Simulation summary

Formula; Space group; System; Method; Remark; Result
β-quartz silicon dioxide; -; (0001) plane strained biaxially by -3%; BKS (force field); -; "strain energy E_s 12.36 meV/atom; average of the two in-plane principal stresses (tension taken as positive) -4.779 GPa"
O9Sr3Ti2Zr; Cmmm, #65; (001) plane strained biaxially by -0.75%; rigid-ion Morse (force field); -; "strain energy E_s 1.584 meV/atom; average of the two in-plane principal stresses (tension taken as positive) -2.676 GPa"
CdNaSb; Pnma, #62; (001) plane strained biaxially by +1.6%; DFT-PBEsol; -; "strain energy E_s 1.658 meV/atom; average of the two in-plane principal stresses (tension taken as positive) 0.763 GPa"
O5TaV; Pmn21, #31; +3% (100) biaxial strain, out-of-plane dimension fixed; DFT-PBE; -; "strain energy E_s 19.16 meV/atom; average of the two in-plane principal stresses (tension taken as positive) 6.872 GPa"
PtSiTi; F-43m, #216; +1% [001] uniaxial strain, lateral dimensions fixed; RPBE; -; "strain energy E_s 1.157 meV/atom; σ (uniaxial, tension positive) 2.110 GPa"
ordered Zr0.5Ti0.5N; R-3m, #166; (0001) plane strained biaxially by +1%; PET-OMat-S (machine-learned potential); -; "strain energy E_s 2.736 meV/atom; average of the two in-plane principal stresses (tension taken as positive) 4.012 GPa"
AsCoPdSb; Pmm2, #25; +2.4% (001) biaxial strain, out-of-plane dimension fixed; DFT-r2SCAN; doubtful; strain energy E_s 17.27 meV/atom
antifluorite potassium monoxide; -; ε_[111] = +1.6%, uniaxial; DFT (LDA); -; "strain energy E_s 0.405 meV/atom; σ (uniaxial, tension positive) 0.479 GPa"
InBNSb; P3m1; +2.4% biaxial strain in the (0001) plane; PET-MAD-S 1.6 (machine-learned potential); -; "strain energy E_s 13.49 meV/atom; average of the two in-plane principal stresses (tension taken as positive) 4.933 GPa"
ordered Al0.75Ga0.25N; Pm-3m, #221; (001) plane strained biaxially by +1.5%; MACE-MPA-0+D3(BJ) (machine-learned potential); -; "strain energy E_s 4.780 meV/atom; average of the two in-plane principal stresses (tension taken as positive) 5.724 GPa"
CoNi3; R-3m, #166; (0001) plane strained biaxially by +3%; PET-OMat-S (machine-learned potential); -; "strain energy E_s 23.25 meV/atom; average of the two in-plane principal stresses (tension taken as positive) 10.83 GPa"
ilmenite-type LiNbO3; R-3; -0.75% biaxial strain in the (0001) plane; DFT-PBEsol; -; "strain energy E_s 1.492 meV/atom; average of the two in-plane principal stresses (tension taken as positive) -2.458 GPa"
C2CoNiO6; R-3, #148; (10-10) plane strained biaxially by -0.8%; PET-OMat-S (machine-learned potential); -; "strain energy E_s 0.911 meV/atom; average of the two in-plane principal stresses (tension taken as positive) -1.922 GPa"
Ag3V; Pm-3m, #221; ε_[111] = -0.5%, uniaxial; MACE-MPA-0 (machine-learned potential); -; "strain energy E_s 0.135 meV/atom; σ (uniaxial, tension positive) -0.489 GPa"
molybdenum mononitride; P63/mmc, #194; (0001) plane strained biaxially by +2%; MACE-MPA-0 (machine-learned potential); -; "strain energy E_s 18.32 meV/atom; average of the two in-plane principal stresses (tension taken as positive) 14.06 GPa"
ordered Mg0.5Zn0.5O; Pmmn, #59; (010) plane strained biaxially by +1%; PET-OMat-S (machine-learned potential); -; "strain energy E_s 1.387 meV/atom; average of the two in-plane principal stresses (tension taken as positive) 2.170 GPa"